DFT results

K2Ba2Ta3O10 (I4/mmm), (001) surface | DFT-r2SCAN | E_surf: 0.4 J/m2
Pt3Ni on Re/Ru(0001) at 190 °C and −1.8% strain | RPBE harmonic vibrations | M-CO stretch of top-site CO: 456 cm-1 | C–O stretching wavenumber of CO adsorbed at a top site: 2062 cm-1
GaAs, doped with 10^20.3 cm⁻³ Zn, grown at 950 °C with anion share 0.6 and 10^−1 bar of hydrogen, annealed at 475 °C | VASP (PBEsol with hybrid band edges) | log₁₀ of the hole density in cm⁻³: 20.18 | log10 of the compensating charge concentration in cm⁻³: 19.33 | supersaturation in energy terms: -0.0144 eV
LiRuY2 (P4/mmm) | r²SCAN+rVV10 | net spin moment: 0.0 μB per atom
BiClO2Zn(001) surface (P2_1/m) | r²SCAN+D4 | E_surf: 0.1 J/m2
H6Mg2Os (Fm-3m), Li at the Mg position (LiMg) | the study of a defect (r²SCAN, against HSE06's band edges) | defect formation energy E_f (EF at midgap, most favorable chemical potentials): 0.96 eV
BiHgO2Cl (Cmcm) | r²SCAN+rVV10 | E_f: -1.0 eV/atom
ClHoO4W (C2/m) | DFT-r2SCAN | cell volume per atom: 17 A^3/atom
Na3PO4 (R3c) | DFT-r2SCAN | computed electronic band gap: 4.9 eV
CsNiRu2As3 (Immm) | r²SCAN+rVV10 | formation energy ΔEcp relative to the most competing phases: 7 meV/atom | density of states at the Fermi energy: 0.29 per eV per atom
CaPd3 (Pm-3m) | DFT-r2SCAN | cell volume per atom: 17 A^3/atom
BO3SbSr3(10-12) surface (P6_3/mmc) | r²SCAN+rVV10 | E_surf: 1.0 J/m2
HfNaO4Sc (Pmc2_1) | DFT-r2SCAN | self-trapping energy for holes: 0.68 eV | position of the hole polaron level relative to the valence band edge: 2.04 eV
Si: silicon with 3 N added, in charge state +1, structure 5374b4 | Our DFT code (PBEsol) | ΔE vs. initial structure: -0.79 eV
Ge2NpPd2 (I4/mmm) | DFT-r2SCAN | cell volume per atom: 19 A^3/atom
Ga2Ge5Ir3 (I4/mmm), H interstitial defect (H_{i}) | DFT-r2SCAN | binding energy of an extra hydrogen atom to the host lattice: -0.76 eV | volume change on inserting one H atom: 2.2 Å³ | net cell magnetic moment change ΔM for one added H atom: 0.00 μB